PET-OMAD-S (machine-learned potential) gives a neutral Ga-on-In antisite (site 2 of 2) in InGaSb2 in R3m (32-atom cell, from the pure elements) an energy of formation of -0.13 eV.

LDA predicts that the neutral V_{As} defect (site 2 of 2) in La5YAs6 in C2/m (36-atom cell, from the pure elements) (remark: doubtful: it includes the strain energy of another functional's geometry) has an energy of formation of 3.36 eV.

r²SCAN+SOC predicts that the neutral Sc_{Y} defect (site 1 of 2) in La12Y3Sc in P4/mmm (32-atom cell, from the pure elements) (remark: doubtful: it includes the strain energy of another functional's geometry) has an energy of formation of 0.10 eV.

BEEF-vdW predicts that the neutral Nb_{Sc} defect in ScNbSi in P4/nmm (24-atom cell, from the pure elements) (remark: doubtful: it includes the strain energy of another functional's geometry) has an energy of formation of 0.44 eV.

optPBE-vdW predicts that a neutral B interstitial in ZrTaSi in P4/nmm (24-atom cell, from the pure elements) (remark: doubtful: it includes the strain energy of another functional's geometry) has an energy of formation of 1.10 eV.

r2SCAN predicts that the neutral V_{S} defect in BaAl2S4 (barium thioaluminate) in P4/nbm (28-atom cell, from the pure elements) has an energy of formation of 3.99 eV.

rSCAN gives a neutral Ca-on-Mg antisite (next to 2 Ca and 10 Mg) in CaMg14Zr in P-6m2 (32-atom cell, from the pure elements) (remark: doubtful: it includes the strain energy of another functional's geometry) an energy of formation of 0.48 eV.

HSE06 gives the neutral V_{Pd} defect in FePd2Ni5 in I4/mmm (32-atom cell, from the pure elements) (remark: doubtful: it includes the strain energy of another functional's geometry) an energy of formation of 0.69 eV.

HSE06 predicts that the neutral V_{Ga} defect (site 6 of 6) in Ga6P2AsSb3 in P1 (24-atom cell, from the pure elements) (remark: doubtful: it includes the strain energy of another functional's geometry) has an energy of formation of 3.06 eV.

optB88-vdW predicts that the neutral Al_{As} defect (next to 6 In) in ordered In0.75Al0.25As in R-3m (32-atom cell, from the pure elements) (remark: doubtful: it includes the strain energy of another functional's geometry) has an energy of formation of 0.62 eV.

r2SCAN gives a neutral Cu vacancy (4-fold site) in MgCu2O4 in Imma (28-atom cell, from the pure elements) (remark: doubtful) an energy of formation of 4.17 eV.

r2SCAN gives a neutral Hf vacancy in MgHf4N5 in I4/m (30-atom cell, from the pure elements) an energy of formation of 2.46 eV.

PBEsol gives the neutral V_{Al} defect (site 3 of 3) in InGa2Al3P6 in P3m1 (48-atom cell, from the pure elements) an energy of formation of 4.53 eV.

r2SCAN gives a neutral Y vacancy in Y2Pd6B in Fm-3m (36-atom cell, from the pure elements) an energy of formation of 2.83 eV.

HSE06 predicts that the neutral Hf_{Zr} defect (site 3 of 3) in HfZr6N7 in C2/m (28-atom cell, from the pure elements) (remark: doubtful: it includes the strain energy of another functional's geometry) has an energy of formation of 0.18 eV.

HSE06 predicts that the neutral V_{Si} defect (site 2 of 2) in LuSi2NbO8 in I-4 (48-atom cell, from the pure elements) (remark: doubtful: it includes the strain energy of another functional's geometry) has an energy of formation of 14.17 eV.

r2SCAN gives the neutral Ta_{La} defect in Sr2LaTaO6 in P21/c (40-atom cell, from the pure elements) an energy of formation of 4.06 eV.

HSE06 gives the neutral B_{i} defect in Zr3IrN in Cmcm (30-atom cell, from the pure elements) (remark: doubtful: it includes the strain energy of another functional's geometry) an energy of formation of -0.02 eV.

PBEsol gives the neutral V_{Zr} defect in Zr3PtNi2Zn3 in P31m (27-atom cell, from the pure elements) an energy of formation of 2.32 eV.

rVV10 predicts that the neutral I_{Cl} defect in ZrI2Cl in Amm2 (32-atom cell, from the pure elements) has an energy of formation of 0.80 eV.

MS-B86bl gives a neutral Pd interstitial in Ca2Pd9Sb4 in P-3m1 (45-atom cell, from the pure elements) (remark: doubtful: it includes the strain energy of another functional's geometry) an energy of formation of -0.41 eV.

HSE06 gives the neutral V_{Cu} defect in Ti3Cu in Pm-3n (32-atom cell, Ti-rich) (remark: doubtful: it includes the strain energy of another functional's geometry) an energy of formation of 2.79 eV.

r2SCAN predicts that the neutral V_{Al} defect (4-fold site) in La2Zn5Al3 in P-4m2 (40-atom cell, from the pure elements) has an energy of formation of 1.40 eV.

LDA gives the neutral V_{C} defect in Ge5Si2C in Cmm2 (32-atom cell, from the pure elements) (remark: doubtful: it includes the strain energy of another functional's geometry) an energy of formation of -0.91 eV.